r²SCAN run on ZrTaN (space group P4/nmm), (110)-oriented surface, slab: large finished: adsorption energy of F by r2SCAN = -2.197 eV
r²SCAN run on K2SO3 (space group P-3m1), (01-11)-oriented surface finished: surface energy = 0.34 J/m²
r²SCAN+rVV10 run on Hf2MoIn (space group Fm-3m) finished: energy of formation = -0.17 eV per atom
r²SCAN run on V4GaGeC2 (space group P-6m2) finished: surface energy of the lowest termination of the easiest face = 1.52 J/m², work function of the lowest termination of the easiest face = 5.50 eV
r²SCAN run on Ag8Hg4FeGe3O16 (space group C2), (100)-oriented surface finished: surface energy = 0.39 J/m²
vdW-DF-cx run on PtTe (space group R-3m) finished: net moment = 0.00 μB per atom
the study of doping limits (r²SCAN+rVV10, against HSE06's band edges) run on ordered Hg0.25Zn0.75Te (space group P-43m) finished: n-type doping limit below the conduction-band bottom = 0.40 eV, p-type doping limit above the valence-band top = -0.44 eV
HSE run on CaLa8Sc7O24 (space group P-1) finished: calculated band gap = 0.26 eV
r²SCAN run on Ruddlesden-Popper Ca3Ti2O7 finished: flatness of the equilibrium shape = 1.03, share of the equilibrium shape on its main form of face = 29 %, mean surface energy of the equilibrium shape = 1.09 J/m²
r²SCAN run on CdZn4Te4S (space group I-4) finished: energy of formation = -0.61 eV per atom
r²SCAN run on BaPd2Au3 (space group P6/mmm), (21-31)-oriented surface finished: work function = 4.03 eV
r²SCAN run on Ti5GeSb2 (space group I4/mcm) finished: energy of formation = -0.66 eV per atom